BH2 on B-precovered Rh(111) (23.8 B/nm²), A = 1.01 nm² by rev-vdW-DF2 (remark: this method missed its lab check on clean surfaces; the surface itself rearranges; the layer rearranges into a lower form than its reference; an adsorbed state may be short-lived; the layer has a lower arrangement that the search missed) -> ΔE_form (ref. BH3(g) and H2(g)) -1.43 eV, E_ads − E_ads(clean surface), positive if weaker 0.87 eV
the gas-phase dissociative electron attachment e⁻ + AsH2(NHtBu) → AsH2⁻ + NHtBu by ωB97M-V//ωB97X-D3(BJ) (remark: not checked against measurements) -> reaction threshold energy from thermochemistry at 0 K 1.31 eV
Li5In4 (No. 164), r2SCAN-relaxed structure by r2SCAN + Boltzmann transport with a constant mean free path (remark: this method missed its lab check) -> apparent carrier concentration from the magnitude of the mean Hall coefficient at 295 K 0.822 ×10²² cm⁻³, μH(295 K) per nm of mean free path 3.11 cm² V⁻¹ s⁻¹
TiSi2 (Fddd), free-standing 1.07 nm thick (001) film, with a the shortest axis and c the longest, 5 atomic layers, with 5.1 H atoms/nm² adsorbed in an ordered layer on the top face, 300 K, current along [100] by RPBE on rescaled r2SCAN geometries (remark: not checked against measurements) -> conductance per unit width in the ballistic limit 5.80 G₀/nm, ballistic conductance per unit cross-sectional area 0.417 ×10¹⁵ S/m², ballistic conductance per unit area relative to bulk 0.631, (σ/τ)/(σ/τ)_bulk at equal constant τ 0.399
gas-phase dissociation SiF3(NMe2) → SiF3 + NMe2 by r2SCAN-D4//ωB97X-D3(BJ) (remark: not checked against measurements) -> BDE(0 K) 4.17 eV
perovskite SrTiO3 with 1 Zr for Ti in 4 formula units, (111) film at +2% biaxial strain, space group P1, pseudocubic axes a ≤ b ≤ c, single domain at 0 K and fixed strain by DFT-PBEsol (remark: the same calculation in r2SCAN+rVV10 missed its lab check; for one orientation of the dopants; the cell is polar, so this may be a frozen ferroelectric's response; omits the quantum motion that keeps real SrTiO3 non-polar) -> cross-plane relative permittivity εr from the D–E chord between ±1 MV/cm 82.8, induced polarization along the film normal at E = 1 MV/cm (stiffer bias polarity) 6.63 μC/cm², stored energy density U (E = 1 MV/cm, out of plane, stiffer polarity) 3.28 J/cm³
gaseous SiCl2I2, name: dichlorodiiodosilane by B2GP-PLYP-D3(BJ)//ωB97X-D3(BJ) -> vertical ionization energy 9.60 eV, adiabatic ionization energy 9.37 eV
5-layer stack of WSe2 in AbA BcB CaC AcA CbC stacking, stacking order: bottom → top, anions: uppercase by optB86b-vdW (remark: not checked against measurements) -> Δz between the facing atomic planes of layers 1 and 2 (bottom layer = 1) 3.198 Å, Δz between the facing atomic planes of layers 2 and 3 (bottom layer = 1) 3.198 Å, Δz between the facing atomic planes of layers 3 and 4 (bottom layer = 1) 3.188 Å, Δz between the facing atomic planes of layers 4 and 5 (bottom layer = 1) 3.199 Å
4H-silicon carbide, Ru(C) defect, 4H phase, k-type C position, uncharged, defect conc. 1E20/cm3, directional avg. by r2SCAN + T-matrix and Boltzmann transport (remark: this method missed its lab check) -> lattice thermal conductivity reduction at room temperature 63 %, thermal resistivity increment ΔW (300 K) 4.1 m K/kW
anatase TiO2 with 1 Ca for Ti and 2 interstitial H in 8 formula units, lowest arrangement found, stress-free, space group P1, the ideal anatase cell's axes a ≤ b, single domain at 0 K and fixed strain by DFT-PBEsol (remark: the same calculation in r2SCAN+rVV10 missed its lab check; the cell is polar, so this may be a frozen ferroelectric's response) -> dielectric constant along b between fields of ±1 MV/cm 44.8, induced polarization along b at 1 MV/cm (stiffer sense) 3.74 μC/cm², b-axis energy storage density (ESD) at 1 MV/cm in the stiffer sense 1.81 J/cm³, P_ind along b at 1 MV/cm (softer field polarity) 4.03 μC/cm², charged energy density for a b-axis field of 1 MV/cm with the dielectrically softer polarity 1.99 J/cm³
Al(CH3)3* on Ru(10-15) by rev-vdW-DF2 (remark: this method missed its lab check on binding energies; some starts fell apart, so it may be short-lived) -> free energy of adsorption with harmonic vibrational contributions at 200 °C and 10 Pa -1.36 eV, free energy of adsorption with harmonic vibrational contributions at 300 °C and 10 Pa -1.09 eV, free energy of adsorption with harmonic vibrational contributions at 400 °C and 10 Pa -0.83 eV
a-InGaZnO4 obtained at a quenching rate of 270 K ps⁻¹, O atom (of a hydroxyl; neighbours Zn at 2.04 Å (which has 4 O), Zn at 2.08 Å (4 O), Ga at 2.17 Å (3 O); H at 0.979 Å; 0.98 Å from the defect) at interstitial H (charge -1; as a hydroxyl; nearest metals Zn at 2.4 Å, Zn at 2.5 Å, Ga at 2.5 Å, Zn at 2.9 Å and Zn at 3.1 Å) by HSE06 on r2SCAN geometries (remark: such values missed their lab check; a learned potential made the glass; metals trap two of the electrons, and in HSE06 such forms are almost never as stable as charge +1) -> ¹⁷O C_Q -5.39 MHz, asymmetry parameter of the nuclear quadrupole interaction 0.79
bare AlN(10-10), C atom (bonded to 3 H and C; one of 2 alike) of intact adsorbed acetylacetone (enol), coverage 1.08 per nm² by PBEsol ΔSCF on r2SCAN+rVV10 geometries (remark: its lab check passed, but had no case like this; at best metastable, as a reacted form is lower) -> EB(C 1s) (adsorbate-free surface E_vac = 0, calibrated to one experimental line) 290.04 eV
wurtzite GaN alloyed with Sr and Sn at 4.17% and 4.17% of the cation sites, respectively, unstressed single-domain crystal, disorder represented by a single Ga44Sr2Sn2N48 quasirandom cell by r2SCAN+rVV10 -> e33^clamped-ion -0.84 C/m2, e33 − e33^(0), with e33^(0) the clamped-ion term 1.68 C/m2, clamped-ion component C33 of the elastic tensor 430 GPa
the gas-phase reaction WOCl4(SMe2) → WOCl4 + Me2S by ωB97M(2)//PBE0-D3(BJ) (remark: this method missed its lab check) -> ΔH_diss(298 K) of the bond 76.9 kJ/mol
Si dangling bond back-bonded to three Si atoms near the interface of a Si(001)/SiO2/La-doped HfO2 stack, distance from interface 1 0.7 Å, within Si, upper (001) face adjoining SiO2 by DFT-HSE06 (remark: one site in one model; this method failed its lab check) -> vertical CTL (+1 → 0) referenced to the Si VBM 0.29 eV, relaxation energy after the vertical transition from charge +1 to 0 0.27 eV, total mass-weighted displacement, +1/0 3.2 amu^½ Å
gas-phase reaction Si(nPr)Cl3 + H2O → SiCl3(OH) + C3H8 by transition-state theory on r2SCAN-D4//PBE0-D3(BJ) (remark: not checked against measurements; the barrier from the reactants' complex may be much higher) -> log10(k′/s⁻¹), with k′ the pseudo-first-order rate constant at 100 Pa co-reactant and 200 °C -17.3, log10(k′/s⁻¹), with k′ the pseudo-first-order rate constant at 100 Pa co-reactant and 300 °C -13.9, log10(k′/s⁻¹), with k′ the pseudo-first-order rate constant at 100 Pa co-reactant and 400 °C -11.5
dissociative electron attachment to gas-phase Sb(SH)2 forming SH⁻ and Sb(SH) by CCSD(T)//ωB97X-D3(BJ) (remark: not checked against measurements) -> reaction threshold energy from thermochemistry at 0 K 0.13 eV
a shorted capacitor of wurtzite AlN (0001) between Pt(111) electrodes, 12 cation planes thick, fcc Pt strained to fit the film, abrupt single-domain model, planes counted from the interface that the polarization points away from by r2SCAN+rVV10 (remark: not checked against measurements; an electrode reconstructed) -> DOS at the Fermi level in cation layer 7 2.8e-06 per eV per cation, DOS at the Fermi level in cation layer 8 1.5e-05 per eV per cation, DOS at the Fermi level in cation layer 9 8.3e-05 per eV per cation, DOS at the Fermi level in cation layer 10 0.00049 per eV per cation, DOS at the Fermi level in cation layer 11 0.0046 per eV per cation, DOS at the Fermi level in cation layer 12 0.0082 per eV per cation
amorphous In-Ga-Zn oxide (In:Ga:Zn = 3:1:2), O atom (bonded to 1 In, 1 Ga and 2 Zn; 2.77 Å from the defect) at an O vacancy (charge +2; the missing O was bonded to 2 In and 1 Ga; nearest metals In at 2.2 Å, In at 2.5 Å, Ga at 3.0 Å, Ga at 3.1 Å and In at 3.3 Å) by HSE06 on r2SCAN geometries (remark: such values missed their lab check; a learned potential made the glass; includes a lasting rearrangement of the glass) -> ¹⁷O C_Q -2.98 MHz
the gas-phase ion-pair formation e⁻ + GeMe3(OH) → GeMe3⁺ + OH⁻ + e⁻ by B2GP-PLYP-D3(BJ)//ωB97X-D3(BJ) (remark: not checked against measurements) -> reaction threshold energy from thermochemistry at 0 K 9.08 eV
ML MoS2, one impact of a neutral 25 eV H atom, incident along the normal, aimed at a point 0.1 Å from the highest Mo atom, on a line that passes 1.77 Å from S at the top and 1.80 Å from S at the top, slab at 0 K, depths below the host's highest atom, negative above it by r2SCAN molecular dynamics (remark: one trajectory, not a mean) -> depth of the incident particle at 5.2 fs 0.77 Å, depth of the incident particle at 6.3 fs 0.26 Å, depth of the incident particle at 7.3 fs -0.34 Å, depth of the incident particle at 8.2 fs -0.95 Å, depth of the incident particle at 10 fs -2.15 Å, depth of the incident particle at 11 fs -2.75 Å
Cu(acac)2(ads) on Cu(111), acac: acetylacetonate by rev-vdW-DF2 -> shortest bond from adsorbate Cu to surface Cu 2.41 Å, nearest surface Cu distance from adsorbate O 2.05 Å, nearest surface Cu distance from adsorbate C 2.33 Å, longest intra-adsorbate C-C bond length 1.51 Å, longest Cu-O bond length in the adsorbate 2.11 Å, longest C-O bond length in the adsorbate 1.30 Å
a shorted capacitor of polar (Pca21) Hf0.5Zr0.5O2 (001) between Ti-ended TiN(111) electrodes, 10 cation planes thick, ordered alloy, rock-salt TiN strained to fit the film, abrupt single-domain model, polarization counted from cubic fluorite, planes counted from the interface that the polarization points away from by r2SCAN+rVV10 (remark: not checked against measurements; the film became distorted at an interface) -> mean Bader charge per cation in cation plane 1 2.19 e, mean Bader charge per cation in cation plane 2 2.67 e, mean Bader charge per cation in cation plane 3 2.67 e, mean Bader charge per cation in cation plane 4 2.67 e, mean Bader charge per cation in cation plane 5 2.67 e, mean Bader charge per cation in cation plane 6 2.67 e